Computed values

Q: What does r²SCAN with half a core hole give for an O atom (neighbours Ga at 1.84 Å (which has 4 O), In at 2.02 Å (4 O), In at 2.32 Å (6 O)) in In-Ga-Zn oxide (amorphous, 1:2:1 metal atomic ratio) (defect-free quenched configuration #6, spectral broadening 1 eV, measured ZnO peak used as the energy calibration standard) (remark: not checked against measurements; a learned potential made the glass)?
A: The O K-edge XANES peak height (absolute cross section, peak 1 of 5) is 1.20 Mb, the oxygen K-edge photoabsorption cross section at peak 2 of 5 is 0.72 Mb, the O K-edge XANES intensity at the top of peak 3 of 5 (as a cross section) is 0.98 Mb, the photoabsorption cross-section σ at O K-edge peak 4 of 5 is 0.66 Mb and the photoabsorption cross-section σ at O K-edge peak 5 of 5 is 0.55 Mb.

Q: What does HSE06 ΔSCF on r²SCAN+rVV10 geometries give for a C atom (in C4H10Al; bonded to 3 H and C; one of 2 alike) of reacted AlEt3 (split into C4H10AlCl (with Cl from the slab, with no bond to the surface) and C2H5 (on Si)) on Si0.5Ge0.5(100)-(2×1), with one Cl on each dimer atom (coverage 0.82 per nm²) (remark: its lab check passed, but had no case like this; one random arrangement of the alloy; other products may be lower)?
A: The C 1s binding energy (referenced to the vacuum level of the adsorbate-free surface, calibrated to one measured line) is 289.17 eV.

Q: What does r²SCAN on HSE06 geometries give for Cu_i-Ge_Si in quartz (silica) (P3221) (charge +2, spin 1/2, about C1 symmetry, nucleus: Si with 4 O at 1.57 to 1.69 Å, 2.75 Å from the atom with the most spin)?
A: The net spin within the atom's Voronoi cell is -0.001 electrons.

Q: What does r²SCAN+rVV10 on rescaled r²SCAN geometries give for O_i in orthorhombic dimolybdenum carbide (Pbcn) (other low-energy O position, 6 Mo + 2 C coordination, distance to nearest ideal Mo site 2.04 Å) (remark: not checked against measurements; the lowest interstitial has a host atom off its site, which may take a high barrier to reach)?
A: The E − E_min, E_min being r2SCAN's most stable O site (4 Mo neighbours, host C off its ideal sites), without zero-point correction is 0.09 eV.

Task: estimate the HSE06-D3(BJ)//r²SCAN+rVV10 result for the ligand transfer F* + SiH4 → H* + SiH3F, which hands H to a top Zn atom (originally bonded to 4 F and 1 O) on fluorinated w-ZnO(10-10) (11.9 F/nm²) (surface area of 1.34 nm² per cell) (remark: not checked against measurements; the surface is metastable, as it has a lower form).
Answer: E_ads before reaction (negative = bound) -0.34 eV, energy of reaction between the separated reactants and the separated products 0.24 eV, reaction energy to the adsorbed products, referenced to the separated reactants, excluding desorption -0.40 eV, desorption energy of the gaseous reaction product 0.64 eV and reaction energy ΔE = E(separated products) − E(separated reactants), lowest-energy surface structure found -0.09 eV

Q: What does r²SCAN+rVV10 give for perovskite SrZrO3 with 4 Sn for Zr in 8 formula units (one quasi-random cell, stress-free, space group P-1) (remark: not checked against measurements)?
A: The VBM O fraction is 0.95, the relative contribution of O orbitals to the CB edge is 0.43, the relative contribution of Sn orbitals to the CB edge is 0.37, the relative contribution of Zr orbitals to the CB edge is 0.14 and the relative contribution of Sr orbitals to the CB edge is 0.06.

Q: What does rev-vdW-DF2 give for an ordered monolayer of the amine C8H19N (R-NH2 → RNH2*, R = octyl) on bare Nb(110) surface (2-molecule cell, 3.72 molecules/nm²)?
A: The n(gauche) for the tail bonds is 0 per cell, the average number of molecule–surface bonds is 1 per molecule and the average N–Nb bond length (molecule–surface) is 2.35 Å.

Q: What does r²SCAN give for Ga_Si-As_Si in 4H-silicon carbide (P63mc) (most favourable atomic arrangement for each defect charge) (remark: not checked against measurements)?
A: The lowest eigenvalue of the elastic dipole tensor in charge state 0 (positive for lattice expansion) is 8.6 eV, the second-largest principal component of the elastic dipole tensor for charge state 0 (positive if the defect expands the lattice) is 8.9 eV and the highest principal component of the elastic dipole tensor, P_max (charge state 0, positive for expansion of the host) is 8.9 eV.

Task: estimate the RPBE//rev-vdW-DF2 result for the reaction N2H4* + I* → NH2NH* + HI* on Mo(321) precovered with 5.4 I per nm² (1.11 nm² cell) (remark: the layer rearranges into a higher form than its reference, and a lower one may exist).
Answer: reaction barrier referenced to the separately adsorbed reactants 1.01 eV and E_TS − E(separately adsorbed products) 0.41 eV

Task: estimate the r²SCAN result for W solute at the CSL-matched Cu(111)‖Ru(0001) interface (occupying the Cu lattice site 3.2 Å from the boundary plane, 0.72 nm² of interface per impurity atom, 13:12 surface cell coincidence, in-plane misorientation 16.1°, Ru slab strained by -2.7% and -2.7%) (remark: not checked against measurements; an idealized interface, with no sites tried inside the Ru).
Answer: E_seg relative to a substitutional site in bulk Cu (negative if bound) -0.32 eV

Task: estimate the rev-vdW-DF2 result for the reaction Al(CH3)2(Cp)* → Al(CH3)2* + (Cp)* on Al-terminated NiAl(100) (remark: this method missed its lab check; no saddle was found on the path).
Answer: peak energy of the proposed reaction pathway with respect to the gaseous reactant -2.52 eV

Q: What does ωB97X-D3(BJ) give for the transition state of the gas-phase abstraction Mo((CH3)3CN)2(N(CH3)2)2 + H → Mo((CH3)3CN)2(CH3NCH2)(N(CH3)2) + H2 (S = 1/2 pathway)?
A: The magnitude of the imaginary vibrational frequency is 1093 cm^-1, the Hirshfeld fragment charge (first reactant) is 0.07 e and the fragment spin population of reactant 1 is 0.48.